| crystal | symmetry | method | ρ × λ (worst axis) [×10⁻¹⁶ Ω m²] |
|---|---|---|---|
| orthorhombic TbCoC₂ | Amm2 | DFT (r2SCAN) | 34.5 |
| orthorhombic GaAl₅ | Cmmm | DFT (r2SCAN) | 6.45 |